Calculated properties

crystal & space group & system & method & remark & result \\
\hline
Lu2ScCuO6 & P-1 & - & MACE-MPA-0+D3(BJ) (machine-learned potential) & - & E$_{form}$ -3.05 eV per atom \\
LaCoRhPt$_3$ & Imma & - & SevenNet-0 (machine-learned potential) & not the ground state & E$_{form}$ -0.56 eV per atom \\
Ta$_2$Nb$_3$Te$_4$ & Cm & - & PBEsol & - & mean separation ⟨d⟩ between niobium and its 7 closest neighbors 2.862 angstrom; mean separation ⟨d⟩ between tantalum and its 7 closest neighbors 2.831 angstrom \\
akimotoite (MgSiO$_3$) & - & substitutional Sb impurity at the Mg site, 1 out of 14 & r2SCAN & doubtful: the cell isn't fully relaxed & substitution energy 9.36 eV \\